First-principles data

DFT (PBE) gives InAlO₃ in C2/m a conduction-band effective mass of 0.25 m₀.
DFT (PBEsol) gives Ga₆PN₅ in P31m (+1% biaxial strain parallel to (0001)) (remark: without LO-TO splitting) an ω_max(Γ) of 633 cm-1.
WC gives NdPd₂Si₂ in I4/mmm a computed VBM–CBM gap of 0.00 eV.
MS2 gives Co₂NiSn₆ in P3̄m1 (remark: doubtful: it includes the strain energy of another functional's geometry) an E_form of -0.18 eV per atom.
PET-OMat-S (machine-learned potential) predicts that YScN₂ in Fd3̄m has an E_form of -1.83 eV per atom.
rVV10 predicts that BaPbZr₂O₆ in Pmm2 (+3% strain applied along the [001] axis) (remark: doubtful) has a hole conductivity effective mass (directional harmonic mean) of 1.652 m₀.
WC predicts that NaMgAs in P4/nmm (-0.75% strain applied along the [001] axis) has a computed VBM–CBM gap of 0.94 eV.
DFT (PBEsol) gives CoCu3Al5 in P2/m a distance from aluminum to the closest atom in its first coordination shell of 2.331 Å and a longest Al bond length in the first coordination shell of 2.938 Å.
PET-MAD-S 1.6 (machine-learned potential) gives CsBi in P2₁/c (strained +6.75% in shear between [001] and [010]) an energy difference ΔE with respect to the unstrained lattice of 4.560 meV atom⁻¹ and a shearing stress of 0.413 GPa.
SevenNet-l3i5 (machine-learned potential) gives Pt2GeSi in P4/mmm (on the lattice of Ru2GeSi) a lowest zone-center optical phonon frequency (negative if imaginary) of -77.81 cm-1.
DFT (PBE) gives Hg6ZnSeTe6 in R3m a volume per atom of 35.0 A^3/atom.
r2SCAN meta-GGA gives In₃BP₄ in P4̄3m a hole conductivity effective mass (directional harmonic mean) of 0.456 m₀.
DFT-LDA gives AgNbO₃ in P4/mbm (+1% biaxial strain parallel to (001)) a computed VBM–CBM gap of 0.78 eV. In the lab, unstrained AgNbO3 (phase not stated) shows a band gap of 2.8 eV (approximate).
DFT (PBEsol) predicts that Li3NbS4 in P-43m has a ρ of 1.850 g/cm^3, an average nearest-neighbor distance of 2.357 Å, a unit-cell parameter a of 6.011 Å and a mean distance between the lithium site and the 4 closest atoms of 2.510 Å. Experiment gives Li3NbS4 (rock salt) a density of 2.92 g/cm³ (powder, mechanochemically prepared, may contain amorphous phase, gas pycnometry).
r2SCAN meta-GGA gives cubic Na₃SbS₄ a unit-cell parameter a of 7.171 Å, a ρ of 2.873 g/cm^3 and an average nearest-neighbor distance of 2.570 Å. Experiment gives it a = 7.191 Å (cubic).
DFT (PBEsol) predicts that a nanosheet of VMoO₅ (-2% in-plane uniaxial strain perpendicular to the shortest lattice vector) (remark: doubtful) has an energy difference ΔE with respect to the unstrained lattice of 1.073 meV atom⁻¹.
HSE06@PBE predicts that Hf₂GeSiO₈ in I4̄ ((110)-plane biaxial strain: +3%, cell clamped out of plane) has a computed VBM–CBM gap of 5.93 eV.
DFT (PBEsol) predicts that CsSbP₂O₈ in P3̄ (+1.6% strain applied along the [0001] axis) has a computed lowest direct bandgap of 3.313 eV.
optB88-vdW gives a nanosheet of MoReSe₄ (uniaxial ε = +1.5% along the shortest lattice translation) a density of states within about 0.2 eV of the Fermi energy of 0.540 states/eV per atom.
DFT (PBEsol) predicts that HfMoZrTiO₈ in P2 has a net magnetic moment μ of 0.16 μB per atom.
DFT (PBEsol) gives Na₂Ag₂SeTe in P4mm a bulk modulus K of 37 GPa.
DFT (PBE) predicts that Ti₂CS₂ in I4/mmm (8 GPa) (remark: doubtful) has a density of states within about 0.2 eV of the Fermi energy of 0.296 states/eV per atom.
GW (G0W0 from PBE) gives FeOCl-type ZrNBr (lattice fixed to that of ZrNI) a computed VBM–CBM gap of 2.91 eV.
PBEsol+D3 predicts that SnSiO₄ in P2 (-1% strain applied along the [010] axis) has a conduction-band effective mass of 0.46 m₀.
r2SCAN meta-GGA predicts that simple cubic Sn has a C44 of 5.80 GPa and a Poisson's ratio from the Hill-averaged bulk and shear moduli of 0.358. In the lab, Sn (β (white), I41/amd) shows a Poisson's ratio of 0.332.
DFT (PBEsol) predicts that TiSiO₄ in P4̄2₁m has a hole conductivity effective mass (directional harmonic mean) of 1.814 m₀.
MACE-MPA-0 (machine-learned potential) gives Zn₃InScO₆ in R3m an E_form of -2.04 eV per atom.
DFT (PBEsol) gives Co₄SiGe₃ in R3 a lowest zone-center optical phonon frequency (negative if imaginary) of 155.0 cm-1.
DFT (PBEsol) predicts that In2Te5 in I4/m has a bulk modulus K of 20 GPa.
HSE06@PBE predicts that AlAs has a computed VBM–CBM gap of 2.15 eV. Experiment gives AlAs (F-43m) a band gap of 2.16 eV (approximate).
r2SCAN meta-GGA predicts that V₂W₅N₇ in Amm2 (strained +4.5% in shear between [010] and [001]) has a computed VBM–CBM gap of 0.00 eV.
PBE+D3(BJ) gives CdZnTe₂ in R3m a computed VBM–CBM gap of 0.76 eV.